Computed values

r2SCAN+rVV10 gives Au1 S2 Te3 Y6 (C2/m, #12) a unscreened plasma energy of free electrons of 2.38 eV, a lowest plasmon of 15.76 eV, a sunlight absorbed by an opaque piece of 56 %, a daylight through a 10 nm film of 52 %, a width of hyperbolic range of 0.00 eV and a mean interband ε2 from 800 to 2500 nm of 24.

r2SCAN predicts that V3Ge (P4/mmm) has a unscreened plasma energy of free electrons of 3.28 eV, a lowest plasmon of 20.50 eV, a sunlight absorbed by an opaque piece of 41 %, a daylight through a 10 nm film of 15 %, a width of hyperbolic range of 0.00 eV and a mean interband ε2 from 800 to 2500 nm of 43.

r2SCAN predicts that ScAg7Zn5 (Imm2) has a unscreened plasma energy of free electrons of 5.12 eV, a least unscreened plasma energy over polarisations of 4.85 eV, a lowest plasmon of 7.80 eV, a plasmonic quality −ε1/ε2 at 633 nm of 1.2, a sunlight absorbed by an opaque piece of 26 % and a daylight through a 10 nm film of 31 %.

r2SCAN predicts that MgPtCu$_4$ (F$\bar{4}$3m) has a unscreened plasma energy of free electrons of 5.71 eV, a plasmonic quality −ε1/ε2 at 633 nm of 0.32, a sunlight absorbed by an opaque piece of 32 %, a daylight through a 10 nm film of 20 % and a mean interband ε2 from 800 to 2500 nm of 41.

r2SCAN gives ordered Mg$_{0.5}$Zn$_{0.5}$Al (I$\bar{4}$m2) a unscreened plasma energy of free electrons of 9.68 eV, a least unscreened plasma energy over polarisations of 9.63 eV, a lowest plasmon of 13.92 eV, a plasmonic quality −ε1/ε2 at 633 nm of 1.1, a sunlight absorbed by an opaque piece of 15 % and a daylight through a 10 nm film of 9 %.

r2SCAN gives Mn$_2$NbGa (P4/mmm) a unscreened plasma energy of free electrons of 4.30 eV, a least unscreened plasma energy over polarisations of 3.78 eV, a lowest plasmon of 18.64 eV, a sunlight absorbed by an opaque piece of 46 %, a daylight through a 10 nm film of 24 % and a width of hyperbolic range of 0.00 eV.

r2SCAN predicts that NbMn$_4$Al (F$\bar{4}$3m) has a unscreened plasma energy of free electrons of 2.53 eV, a lowest plasmon of 19.21 eV, a plasmonic quality −ε1/ε2 at 633 nm of 0.12, a sunlight absorbed by an opaque piece of 37 %, a daylight through a 10 nm film of 15 % and a mean interband ε2 from 800 to 2500 nm of 51.

r2SCAN predicts that Ba$_2$Rh$_5$Si$_4$ (Fmmm) has a unscreened plasma energy of free electrons of 3.13 eV, a least unscreened plasma energy over polarisations of 2.02 eV, a lowest plasmon of 12.32 eV, a sunlight absorbed by an opaque piece of 48 %, a daylight through a 10 nm film of 38 % and a width of hyperbolic range of 0.00 eV.

r2SCAN predicts that LaScSn (P4/nmm) has a unscreened plasma energy of free electrons of 2.00 eV, a least unscreened plasma energy over polarisations of 1.71 eV, a lowest plasmon of 12.75 eV, a sunlight absorbed by an opaque piece of 55 %, a daylight through a 10 nm film of 26 % and a width of hyperbolic range of 0.00 eV.

r2SCAN predicts that BaSrPdAu (F$\bar{4}$3m) has a unscreened plasma energy of free electrons of 4.32 eV, a lowest plasmon of 1.20 eV, a width of clear window above plasmon of 0.00 eV, a sunlight absorbed by an opaque piece of 49 %, a daylight through a 10 nm film of 29 % and a mean interband ε2 from 800 to 2500 nm of 4.2.

r2SCAN predicts that ScPd$_2$ZnAl$_2$ (P$\bar{3}$m1) has a unscreened plasma energy of free electrons of 5.61 eV, a least unscreened plasma energy over polarisations of 5.05 eV, a lowest plasmon of 14.67 eV, a plasmonic quality −ε1/ε2 at 633 nm of 0.65, a sunlight absorbed by an opaque piece of 35 % and a daylight through a 10 nm film of 36 %.

r2SCAN gives NbVFe (Imma) a unscreened plasma energy of free electrons of 3.78 eV, a least unscreened plasma energy over polarisations of 3.67 eV, a lowest plasmon of 9.93 eV, a sunlight absorbed by an opaque piece of 39 %, a daylight through a 10 nm film of 12 % and a width of hyperbolic range of 0.00 eV.

r2SCAN predicts that Ba$_3$Ag$_2$Sn$_7$ (Cmmm) has a unscreened plasma energy of free electrons of 3.27 eV, a least unscreened plasma energy over polarisations of 2.07 eV, a lowest plasmon of 11.22 eV, a plasmonic quality −ε1/ε2 at 633 nm of 0.35, a sunlight absorbed by an opaque piece of 36 % and a daylight through a 10 nm film of 29 %.

r2SCAN gives MgPdAu (Cm) a unscreened plasma energy of free electrons of 6.22 eV, a least unscreened plasma energy over polarisations of 4.72 eV, a plasmonic quality −ε1/ε2 at 633 nm of 0.52, a sunlight absorbed by an opaque piece of 33 %, a daylight through a 10 nm film of 32 % and a width of hyperbolic range of 0.00 eV.

r2SCAN predicts that TiTaSn (I4/mmm) has a unscreened plasma energy of free electrons of 3.08 eV, a lowest plasmon of 18.10 eV, a sunlight absorbed by an opaque piece of 45 %, a daylight through a 10 nm film of 28 %, a width of hyperbolic range of 0.00 eV and a mean interband ε2 from 800 to 2500 nm of 41.

r2SCAN gives Sr$_2$Pd$_3$Ga$_4$Sn (P$\bar{4}$m2) a unscreened plasma energy of free electrons of 4.59 eV, a least unscreened plasma energy over polarisations of 2.36 eV, a lowest plasmon of 12.37 eV, a plasmonic quality −ε1/ε2 at 633 nm of 0.47, a sunlight absorbed by an opaque piece of 34 % and a daylight through a 10 nm film of 30 %.

r2SCAN gives W$_2$Fe (I4/mcm) a unscreened plasma energy of free electrons of 3.01 eV, a sunlight absorbed by an opaque piece of 40 %, a daylight through a 10 nm film of 14 %, a width of hyperbolic range of 0.00 eV and a mean interband ε2 from 800 to 2500 nm of 50.

r2SCAN gives Nb$_2$V$_4$C$_3$P$_3$ (C2/c) a unscreened plasma energy of free electrons of 3.54 eV, a least unscreened plasma energy over polarisations of 3.36 eV, a lowest plasmon of 22.15 eV, a sunlight absorbed by an opaque piece of 44 %, a daylight through a 10 nm film of 24 % and a width of hyperbolic range of 0.00 eV.

r2SCAN predicts that HfZrZn$_2$Al (Amm2) has a unscreened plasma energy of free electrons of 3.30 eV, a least unscreened plasma energy over polarisations of 2.74 eV, a lowest plasmon of 15.95 eV, a plasmonic quality −ε1/ε2 at 633 nm of 0.04, a sunlight absorbed by an opaque piece of 43 % and a daylight through a 10 nm film of 25 %.

r2SCAN gives GdZrAu$_2$Ga$_2$ (P$\bar{6}$m2) a unscreened plasma energy of free electrons of 3.84 eV, a least unscreened plasma energy over polarisations of 3.65 eV, a lowest plasmon of 13.31 eV, a sunlight absorbed by an opaque piece of 48 %, a daylight through a 10 nm film of 24 % and a width of hyperbolic range of 0.00 eV.

r2SCAN predicts that PrPt (Pnma) has a unscreened plasma energy of free electrons of 3.76 eV, a least unscreened plasma energy over polarisations of 3.06 eV, a lowest plasmon of 11.65 eV, a sunlight absorbed by an opaque piece of 47 %, a daylight through a 10 nm film of 27 % and a width of hyperbolic range of 0.00 eV.

r2SCAN gives Sc6IrSn2 (P-62m) a unscreened plasma energy of free electrons of 2.40 eV, a least unscreened plasma energy over polarisations of 1.61 eV, a lowest plasmon of 14.05 eV, a sunlight absorbed by an opaque piece of 51 %, a daylight through a 10 nm film of 35 % and a width of hyperbolic range of 0.00 eV.

r2SCAN predicts that Sr$_3$PdIn$_3$Ge$_2$ (P$\bar{6}$2m) has a unscreened plasma energy of free electrons of 3.07 eV, a least unscreened plasma energy over polarisations of 2.83 eV, a lowest plasmon of 12.09 eV, a plasmonic quality −ε1/ε2 at 633 nm of 0.11, a sunlight absorbed by an opaque piece of 46 % and a daylight through a 10 nm film of 23 %.

r2SCAN predicts that BaAg$_2$Au$_4$ (I4/mmm) has a unscreened plasma energy of free electrons of 4.79 eV, a least unscreened plasma energy over polarisations of 3.83 eV, a plasmonic quality −ε1/ε2 at 633 nm of 0.42, a sunlight absorbed by an opaque piece of 40 %, a daylight through a 10 nm film of 29 % and a width of hyperbolic range of 0.00 eV.